Simulation summary

Mo3Si5C8 (P3m1), +2% biaxial strain in the (10-10) plane by PET-OMAD-S (machine-learned potential) => mean atomic volume 11.5 Å³/atom
ordered Ba0.5Sr0.5RuO3 (Fm-3m, No. 225) by rSCAN => density of electronic states g(E) within roughly 0.2 eV on either side of the Fermi level 0.276 states/eV per atom, spin polarization near the Fermi level -54.68 %, maximum local spin moment 1.419 μ_B
Sn3SiO8 (Immm), +2.25% biaxial strain in the (001) plane by DFT-PBE => mean atomic volume 12.0 Å³/atom
Sn2CGe (P-4m2, No. 115) by DFT-r2SCAN => ΔEf 0.62 eV atom⁻¹